First-principles data

Crystal; Symmetry; Case; Method; Remark; Result; observed
Kr; Im-3m; -; QSGW; -; "onset of strong absorption (10 per μm) 12.74 eV; reflectance at 589 nm 2.162 %; refractive index at 589 nm 1.345; extinction coefficient at 589 nm 0.000; refractive index at 193 nm 1.384; extinction coefficient at 193 nm 0.000"; Kr (solid, Fm-3m): refractive index = 1.367 (at 589 nm, 67 K)
Re1 S4 Sn1; #12; pressure: 6 GPa; optB86b-vdW; -; magnetic moment 0.00 μB per atom; -
CSe2 (carbon diselenide); #205; -; PET-OMat-S (machine-learned potential); doubtful: it includes the strain energy of another functional's geometry; energy relative to the Pnma structure -0.32 meV/atom; -
As2 Co1 W1; #194; -; PBEsol; -; formation energy -0.18 eV per atom; -
Al1 Lu3 Ru2; #123; -; PET-OMAD-S (machine-learned potential); -; lowest optical phonon at the zone centre (negative if imaginary) 63.58 cm⁻¹; -
Eu2MnH6; P-3m1; on the lattice of Eu2MgH6; PBEsol+U+SOC; -; "density of states within about 0.2 eV of the Fermi level 0.270 states/eV per atom; largest spin moment on one atom 6.686 μB; largest orbital moment on one atom, in size 0.026 μB"; -
ordered WSe1.25Te0.75; #156; ε_biax = -1% in the (0001) plane; HSE06@PBE; -; calculated band gap 0.78 eV; -
Be1 Hg1 Se4 Zn2; #160; +1% uniaxial strain parallel to [0001]; HSE06; -; calculated band gap 1.26 eV; -
Ge3 Mg2 S6 Zn1; #10; at the lattice parameters of Mg2Cd3ZnS6; LDA; -; density of states within about 0.4 eV of the Fermi level 0.053 states/eV per atom; -
AgTaO3 (silver tantalate); #12; pressure: 6 GPa; r²SCAN; -; calculated band gap 2.19 eV; -
V3FeCo4; I4/mmm; at 5 GPa; PBEsol+DMFT; -; "largest lasting moment of a d shell in the paramagnet 0.684 μB; largest instantaneous moment of a d shell 1.896 μB; mass enhancement of the quasiparticles 1.555"; -
Al4 Cr1 Fe5; #123; -; MN15-L; doubtful; "density of states within about 0.2 eV of the Fermi level 1.177 states/eV per atom; spin polarisation near the Fermi level -71.97 %; largest spin moment on one atom 2.900 μB"; -